DFT results

Q: What does the study of adsorption in the RPA (on RPBE's orbitals and structures) give for the (131) face of ZrGeSi (space group Cmcm, no. 63)?
A: The RPA energy of atop CO relative to its most stable non-atop site is -0.27 eV.

Q: What does the study of adsorption in the RPA (on RPBE's orbitals and structures) give for the (31-1) surface of Ti2W2C3 (space group C2/m)?
A: The RPA energy of atop CO relative to its most stable non-atop site is 0.43 eV.

Q: What does the study of adsorption in the RPA (on RPBE's orbitals and structures) give for the (121) surface of Ag4In (space group I4/m)?
A: The RPA energy of atop CO relative to its most stable non-atop site is -0.22 eV.

Task: estimate the the study of adsorption in the RPA (on RPBE's orbitals and structures) result for the (001) surface of Ca3Pd4Si4 (space group Immm).
Answer: RPA energy of atop CO relative to its most stable non-atop site 0.63 eV